Simulation summary

According to r2SCAN, InGaAs2 [R-3m] (-0.75% biaxial strain in the (11-20) plane) has a density of states within about 0.2 eV of the Fermi level of 0.521 states/eV per atom, a mean Fermi velocity of 7.664 10⁵ m/s, an energy relative to the unstrained cell of 0.850 meV/atom and a mean in-plane stress, positive in tension of -0.858 GPa.
At the SCAN level, TaW3C2N2 [Cm] shows a density of states within about 0.2 eV of the Fermi level of 0.206 states/eV per atom.
According to PBEsol, NbCr3C4 [Pm-3m, cubic] ((001)-plane biaxial strain: -3%) has a density of states within about 0.2 eV of the Fermi level of 0.895 states/eV per atom, a spin polarisation near the Fermi level of 35.62 %, a largest spin moment on one atom of 0.787 μB, a magnetocrystalline anisotropy (positive for an easy axis) of 0.003 meV/atom, a magnetocrystalline anisotropy per volume (positive for an easy axis) of 0.053 MJ/m³ and an orbital moment of the most magnetic element of -0.008 μB.
According to PBEsol, Hf2TiAl3C2 [P3m1, trigonal] has a density of states within about 0.2 eV of the Fermi level of 0.620 states/eV per atom.
According to HSE06, Ru2IrO6 [P-3m1, trigonal] has a density of states within about 0.2 eV of the Fermi level of 0.232 states/eV per atom.
At the r2SCAN level, Co3Zn2Sn [P-3m1, trigonal] shows a density of states within about 0.2 eV of the Fermi level of 0.408 states/eV per atom.
At the LDA level, NaMg5 [P6/mmm] shows a density of states within about 0.2 eV of the Fermi level of 0.414 states/eV per atom.
According to WC, Sc5SnS4 [I4/m] (on the lattice of Sc5SnSe4) has a density of states within about 0.2 eV of the Fermi level of 0.545 states/eV per atom.
According to AM05, CsCl-type LaIn has a density of states within about 0.2 eV of the Fermi level of 0.566 states/eV per atom and a mean Fermi velocity of 3.298 10⁵ m/s.
At the r2SCAN level, Ca3CuN2O [P4/mmm, tetragonal] (+1% uniaxial strain parallel to [001]) shows a density of states within about 0.2 eV of the Fermi level of 0.541 states/eV per atom, an energy relative to the unstrained cell of 0.989 meV/atom and a uniaxial stress, positive in tension of 2.109 GPa.
At the rSCAN level, TaNbC2 [P-3m1] (at 8 GPa) (remark: doubtful) shows a density of states within about 0.2 eV of the Fermi level of 0.451 states/eV per atom.
According to PBEsol, Co4PtPd4 [I4/mmm, tetragonal] (lattice fixed to that of Co4PtNi4) has a density of states within about 0.2 eV of the Fermi level of 0.738 states/eV per atom, a spin polarisation near the Fermi level of -38.86 % and a largest spin moment on one atom of 1.668 μB.
At the rev-vdW-DF2 level, Pd3SeS3Te2 [P3m1, trigonal] (lattice fixed to that of Pt3SeS3Te2) shows a density of states within about 0.2 eV of the Fermi level of 0.488 states/eV per atom.
At the PBEsol level, MoRh8 [I4/mmm, tetragonal] shows a density of states within about 0.2 eV of the Fermi level of 1.000 states/eV per atom.
According to PBEsol, Fe2Co [P-3m1] (+2.4% biaxial strain in the (0001) plane) has a density of states within about 0.2 eV of the Fermi level of 0.666 states/eV per atom, a mean Fermi velocity of 4.090 10⁵ m/s, a spin polarisation near the Fermi level of -47.29 %, a largest spin moment on one atom of 2.544 μB, a magnetocrystalline anisotropy (positive for an easy axis) of 0.053 meV/atom and a magnetocrystalline anisotropy per volume (positive for an easy axis) of 0.752 MJ/m³.
At the HSE06 level, Ru2Rh2Cu2AlGa [P4mm, tetragonal] shows a density of states within about 0.2 eV of the Fermi level of 0.874 states/eV per atom.